CoSi (cobalt monosilicide) [P2₁3], freestanding (100) thin film (t = 1.75 nm), 32-atomic-layer slab, both surfaces Co/Si-terminated and cut 0.87 Å above the next Co/Si layer, ordered O adlayer on the top surface at 5.2 atoms/nm² by RPBE on rescaled r2SCAN geometries (remark: not checked against measurements) → adsorption energy per O atom (against ½ O2, negative if bound, without zero-point energy) -2.37 eV